When Cu on Ga's site in beta-Ga2O3 (C2/m) (in its lowest form at each charge) is calculated with r2SCAN meta-GGA (remark: the supercell may bias an open shell's anisotropy; not checked against measurements), the biaxial strain coefficient of the formation energy ((001) plane, tensile strain positive) in charge state -1, Fermi energy at the valence-band maximum is -52 meV/% and the formation energy change per unit tensile strain under [100] uniaxial stress, q = -1, E$_{F}$ at the valence band maximum is 12 meV/%.
When an H atom (neighbours Zn at 1.69 Å (which has 3 O), In at 1.95 Å (4 O); nearest O at 2.68 and 2.75 Å) at an O vacancy holding one H (charge +1; as H on metal; the missing O was bonded to 3 In and 1 Zn; nearest metals Zn at 1.8 Å, In at 2.2 Å, In at 2.4 Å, In at 2.6 Å and In at 3.2 Å) in amorphous indium gallium zinc oxide with an atomic ratio of In:Ga:Zn = 2:1:2 is calculated with r2SCAN meta-GGA (remark: such values missed their lab check, which had only other elements; a learned potential made the glass), the ²H quadrupole coupling constant C_Q is -0.038 MHz and the electric field gradient asymmetry parameter is 0.87.
We ran r2SCAN meta-GGA on an In atom (bonded to 5 O; to 6 O without the defect; 3.58 Å from the defect) at an O vacancy (charge 0; the missing O was bonded to 4 In; nearest metals In at 1.9 Å, In at 2.1 Å, In at 2.3 Å, In at 3.0 Å and Ga at 3.2 Å) in a-InGaO (In:Ga = 3:1) (remark: not checked against measurements; a learned potential made the glass; it may ionize in a larger cell; with the core hole its sign may differ) and found that its initial-state In 1s core-level shift (CLS) from the mean In binding energy in the defect-free film is 0.24 eV and its In 1s BE shift (initial state only, same atom, defective minus pristine) is 0.12 eV.
When the elementary step CH$_{2}$C(C)C* + * → CHC(C)C* + H* on Ru(10$\bar{1}$5) is calculated with optB88-vdW//rev-vdW-DF2 (remark: not checked against measurements), the reaction energy with each species adsorbed separately is 0.70 eV.
When the aqueous cleavage of the Si-C bond of Si(CH2SiH3)(OH)2-CH2SiH3 (a cluster model of SiC or SiCO) by water (helped by H2PO4⁻) (3 added explicit waters, c(etchant) = 1 mol/L, direct no-adduct path instead of the lowest path located) is calculated with ωB97M-V/C-PCM//B3LYP-D4 (remark: this method missed its lab check), the Gibbs energy of activation at 25 °C taken as the largest increase from the reactants or any preceding minimum is 169.1 kJ/mol.
We ran PBE0-D3(BJ)//ωB97X-D3(BJ) on the gas-phase dissociative ionization e⁻ + CF3CF=CH2 → CF3 + CH2=CF⁺ + 2 e⁻ (parent molecule: 2,3,3,3-tetrafluoropropene) and found that its thermochemical onset at 0 K is 13.22 eV.
When HfCp(NMe2)3 adsorbed on fluorinated wurtzite ZnO(10-10), with 11.9 F per nm² (undissociated, 0.50 molecules/nm²) is calculated with RPBE-D3//r2SCAN+rVV10 (remark: not checked against measurements; the surface is metastable, as it has a lower form; a bond of the surface opens), the E$_{slab}$+ads − E$_{slab}$ − E$_{ads}$,free is -2.12 eV.
When the gas-phase dissociative electron attachment e⁻ + GeCl3(Me-amd) → GeCl3⁻ + Me-amd (Me-amd: N,N'-dimethylacetamidinato) is calculated with ωB97M-V//ωB97X-D3(BJ) (remark: not checked against measurements), the thermochemical onset at 0 K is -0.57 eV.
When H2O adsorbed on a full inhibitor layer of butylamine (bound by BuNH2 + OH* → C4H10N* + H2O; 4.2 per nm²) on OH-terminated amorphous HfO$_{2}$ (6.7 OH nm⁻²) (1.19 nm² slab cell, gas phase at 10 Pa) is calculated with transition-state theory on optB88-vdW//r2SCAN+rVV10 (remark: r2SCAN+rVV10 missed its lab check on layers' densities and losses; one patch of a glass that a learned potential made), the log10 of the equilibrium site occupancy (fraction of sites) by the intact molecule at 250 °C, neglecting reactions is -5.1.
We ran r2SCAN meta-GGA on an O atom (bonded to 3 In and 1 Zn; 3.15 Å from the defect) at an O vacancy (charge 0; the missing O was bonded to 3 In and 1 Zn; nearest metals Zn at 1.8 Å, In at 2.0 Å, In at 2.5 Å, In at 2.7 Å and Zn at 2.8 Å) in a-InZnO (In:Zn = 1:1) (remark: such values missed their lab check; a learned potential made the glass) and found that its ¹⁷O C_Q is -2.68 MHz and its electric field gradient asymmetry parameter is 0.33.
When an O atom (neighbours Ga at 1.89 Å (which has 4 O), In at 2.10 Å (4 O), In at 2.14 Å (3 O); 2.63 Å from the defect) at an O vacancy holding one H (charge 0; as H on metal; the missing O was bonded to 2 In and 1 Ga; nearest metals Ga at 1.6 Å, In at 2.3 Å, In at 3.2 Å, Ga at 3.3 Å and In at 3.6 Å) in low-density non-crystalline InGaZnO$_{4}$ (mass density 4.75 g/cm³) is calculated with HSE06 on r2SCAN geometries (remark: a learned potential made the glass; this form is never the stable one in HSE06), the s-orbital spin population in the atom's PAW sphere is 0.013 electrons and the p-orbital spin population in the atom's PAW sphere is 0.058 electrons.
When the etch reaction YF3(s) + NH3(g) → YF3(NH3)(g) of bulk YF3 (Pnma) is calculated with ωB97M-V//r2SCAN+rVV10 (remark: only r2SCAN+rVV10 has a lab check's verdict), the net reaction energy per atom removed is 3.48 eV.
When wurtzite Ga$_{0.75}$Sc$_{0.25}$N containing 8.33 at.% yttrium relative to total cations (cell relaxed to zero stress, single Ga$_{32}$Sc$_{12}$Y$_{4}$N$_{48}$ SQS, all units switched together via the layered hexagonal phase) is calculated with r2SCAN+rVV10, the P$_{sp}$ (half the switching charge along c) is 112.8 μC/cm², the average anion displacement during polarization switching, measured against the cations is 1.164 angstrom and the effective anion charge averaged over the switching path is -3.02 e.
When a Zn atom (bonded to 4 O; 3.31 Å from the defect) at interstitial H (charge -1; as H on metal; nearest metals Zn at 1.7 Å, Zn at 1.7 Å, Zn at 2.9 Å, In at 2.9 Å and Zn at 3.1 Å) in a-InZnO (In:Zn = 1:3) is calculated with HSE06 on r2SCAN geometries (remark: such values missed their lab check; a learned potential made the glass; usually not the lowest form at this charge), the C_Q(⁶⁷Zn) is 19.3 MHz.
When the splitting of surface-bound MoF$_{5}$ into adsorbed MoF$_{4}$ and one fluorine adatom on the silicon-terminated (112) face of tetragonal MoSi$_{2}$ precovered with 7.3 hydrogen atoms per square nanometer (supercell area of 1.24 nm²) is calculated with r2SCAN+rVV10//rev-vdW-DF2 (remark: the same calculation in rev-vdW-DF2 missed its lab check on clean surfaces' barriers; the layer rearranges into a higher form than its reference, and a lower one may exist; no saddle, as the path falls straight to the products; further bonds break past the saddle), the highest energy on the proposed pathway, relative to the vapour-phase reactant is -2.57 eV.
We ran r2SCAN+rVV10 on one Cs atom on suspended single-layer 1H-MoS$_{2}$ with a vacancy cluster of one Mo plus three nearest-neighbour S atoms, cut from the top face (remark: this method missed its lab check) and found that its E$_{b}$ at the lowest-energy site, relative to the free atom (positive = bound) is 3.31 eV, its penetration transition-state energy vs. free atom is 1.99 eV, its energy relative to bulk Cs at its deepest site is -2.53 eV, its formation energy of the pass-through transition state, referenced to bulk Cs is 2.77 eV, its energy of the lowest-energy site referenced to the adatom on the pristine sheet is -1.13 eV and its energy at the through-sheet saddle point with respect to an adatom on the defect-free sheet is 4.17 eV.
We ran ωB97M-V//r2SCAN+rVV10 on NH$_{3}$ adsorbed on the hydroxylated (110) surface of rutile SnO$_{2}$ carrying 4.7 terminal and 4.7 bridging OH per nm² (coverage 0.78 per nm², reacted: NH4 (with H from the surface, unbound)) (remark: not checked against measurements; depends on the slab's thickness; other products may be lower) and found that its reactive adsorption energy relative to the gas-phase molecule (negative = exothermic) is -0.58 eV.
When a supported Ru_5 cluster on bare α-MoO$_{3}$(010) (most stable configuration found, no reaction with the surface) is calculated with r2SCAN+rVV10 (remark: this method missed its lab check; may include a change of the surface itself), the energy gain per atom on clustering of isolated adatoms (positive if clustering is favorable) is 0.67 eV, the energy per metal atom referenced to the bulk phase of the metal is 2.21 eV, the average binding energy per atom of the supported cluster, free-atom reference (positive = bound) is 4.46 eV and the dissociation energy into adsorbed 3-atom and 2-atom clusters is 0.22 eV.
When wurtzite-type AlN with calcium substituted on 12.5% and germanium on 12.5% of the cation sites (cell relaxed to zero stress, single Al$_{36}$Ca$_{6}$Ge$_{6}$N$_{48}$ SQS, all units switched together via the layered hexagonal phase) is calculated with GGA-PBEsol (remark: not checked against measurements), the activation barrier for ferroelectric switching is 227.6 meV per formula unit, the ΔE(reversed − initial), same dopant site occupancy is -6.9 meV per formula unit and the P$_{sp}$ (half the switching charge along c) is 127.3 μC/cm².
We ran ωB97M-V//ωB97X-D3(BJ) on the gas-phase dissociation CoCl(CO)3 → Co(CO)3 + Cl (remark: not checked against measurements; a ground state's spin is unsure) and found that its D_0 is 3.63 eV.
We ran rev-vdW-DF2//r2SCAN+rVV10 on the etch step HBr(g) → Br (on 3 Ir) + H (on 1 Ir) (HBr breaking its H-Br bond) on clean (111) surface of iridium (1.02 nm² supercell) (remark: not checked against measurements) and found that its reaction energy ΔE$_{r}$ from the isolated reactants to the product is -1.57 eV.
When a Hf atom (in C9H17HfN2O3; bonded to 2 N and 5 C, and to O of the surface) of the adsorbed product of the step O-Hf(C5H5)(NMe2)2* + O3 → O-Hf(C5H5)(NMe2)(NMeCH2-OOOH)* (earlier: HfCp(NMe2)3 binds at O-H and loses NMe2 as HNMe2) on (101) face of alpha-cristobalite SiO$_{2}$ carrying 4.9 hydroxyls per square nanometre as single silanols (surface coverage 0.61 nm⁻²) is calculated with r2SCAN ΔSCF on r2SCAN+rVV10 geometries (remark: not checked against measurements; the product may have lower forms; less sure for a transition metal in a compound), the Hf 4f7/2 binding energy shift with respect to Hf coordinated by 3 N and 5 C in gas-phase CpHf(NMe2)3 is 1.19 eV, the initial-state part of the Hf 4f7/2 shift (relative to Hf bonded to 3 N and 5 C in gaseous HfCp(NMe2)3) is 1.62 eV and the final-state (screening) part of the Hf 4f7/2 shift (relative to Hf bonded to 3 N and 5 C in gaseous HfCp(NMe2)3) is -0.43 eV.
When a Ge dangling bond (backed by two Ge and one O) near the interface of Al2O3 on Ge(001) (0.3 Å into the Ge from interface 2, the lower (001) face of Ge against Al2O3, total charge +1, reaction: among the atoms of Ge-H + H in a bond of the channel, a step that breaks Ge-H, Ge-H, Ge-H and O-Al and forms Ge-H, Ge-Ge and O-H) is calculated with HSE06 hybrid DFT (remark: one path at one site in one model; a more direct path may be much lower; not checked against measurements), the forward activation energy is 0.34 eV and the activation energy of the reverse reaction is 2.57 eV.
We ran harmonic transition-state theory on rev-vdW-DF2 on cleavage of chlorine from surface-bound AlHCl$_{2}$, with AlHCl and Cl both staying adsorbed, on RuAl(100) terminated by aluminum (remark: this method missed its lab check on barriers) and found that its log10 of the forward rate constant in s⁻¹ at 200 °C is 6.7, its log10 of the forward rate constant in s⁻¹ at 300 °C is 7.8, its log10 of the forward rate constant in s⁻¹ at 400 °C is 8.5, its log10 of the reverse rate constant in s⁻¹ at 300 °C, per site at unit coverages is 10.2 and its log₁₀ of the surface reaction probability per collision from the gas phase at 300 °C is 0.0.
When a free-standing (001) film of 6 cation layers cut from tetragonal (P42/nmc) ZrO2 (indexed on a 3.6 × 3.6 × 5.2 Å cell, 1×2 cell, bare) is calculated with one-shot HSE06 on r2SCAN+rVV10 orbitals and geometries (remark: this method missed its lab check; the k-mesh can miss a band edge), the IP (bulk VBM, average of both sides) is 8.84 eV.
We ran r2SCAN meta-GGA on the fcc Cu(111) / bcc Mo(110) junction (bottom-to-top order, 11:9 surface-cell match, maximum strain 1%, 5° twist between close-packed rows of successive crystals) (remark: this method missed its lab check; an idealized interface) and found that its W$_{a}$ for Mo over Cu is 3.60 J m⁻².
When the gas-phase dissociation SnCl2(OtBu) → SnCl(OtBu) + Cl is calculated with ωB97M-V//ωB97X-D3(BJ) (remark: not checked against measurements), the D_0 is 1.86 eV.
We ran ωB97M-V/SMD//B3LYP-D4 with 12 explicit outer waters plus a DLPNO-CCSD(T) correction found without them on the aqueous-phase conversion of [B(OH)$_{4}$]⁻ to [B(HO$_{2}$)(OH)$_{3}$]⁻ by H$_{2}$O$_{2}$ with release of H$_{2}$O (ligand, in any protonation state: peroxide) (remark: not checked against measurements, and ωB97M-V/SMD's mean absolute error on binding constants is 1.8 log units) and found that its log K value for the reaction at 25 °C is 0.8.
When an added Zn atom in a-Ta$_{2}$O$_{5}$ (q = +2, mean over supercells) is calculated with r2SCAN+rVV10 on r2SCAN geometries (remark: not checked against measurements; a learned potential made the glass), the barrier to diffuse 10 Å from its lowest-energy site is 1.38 eV.
When the band of the Ge-H stretch of GeH bonded to three Ge (3 modes per cell) at the reacting site after the step H2S(g) → SH* + H* (at two bonded surface atoms (bare Ge and bare Ge)) on Ge(110) covered with hydrogen except at the reacting site (1.4 nm² surface cell) is calculated with r2SCAN+rVV10 (remark: not checked against measurements; this method's intensities are noisy on Si and Ge, and weak ones by twofold or more; the product may have lower forms), the infrared intensity per cell for polarization perpendicular to the surface is 39 km/mol.
We ran r2SCAN+rVV10 on the reaction Si-H* + SiMe3(NMe2) → Si-NMe2* + SiHMe3 (ligand's swap with surface hydrogen) on H-covered Si(100)-(2×1) at 1 ML (one H per dimer atom) (1.18 nm² supercell) and found that its transition-state interatomic distance of the Si–N bond made in the reaction is 1.86 angstrom, its transition-state interatomic distance of the Si–H bond made in the reaction is 1.60 angstrom, its transition-state interatomic distance of the Si–H bond broken in the reaction is 2.13 angstrom, its transition-state interatomic distance of the Si–N bond broken in the reaction is 2.18 angstrom and its lower bound on the imaginary frequency of the transition state is 168 1/cm.
When the reaction RuO4 → RuO4* (in which the surface's Si-N bond parts) at a full inhibitor layer of butyltrihydroxysilane (bound by Si(nBu)(OH)3 + NH2* → SiC4H11O3* + NH3; 3.4 per nm²), less one molecule per cell, on amorphous Si$_{3}$N$_{4}$ with surface densities of 4.3 NH$_{2}$ and 4.3 NH per nm² (surface cell area 1.16 nm²) is calculated with HSE06-D3(BJ)//r2SCAN+rVV10 (remark: not checked against measurements; a structure isn't fully relaxed; from a constrained structure, not a true saddle; its edge-sharing tetrahedra may be unusually reactive; one patch of a glass that a learned potential made; other bonds change too; the reference layer relaxed to a lower form; the slab has a lower form), the transition-state energy relative to the separated reactants is 2.47 eV, the ΔE‡ (from the adsorbed state) is 3.28 eV and the ΔE$_{TS}$, inhibited minus uninhibited surface, each at its best site is 1.91 eV.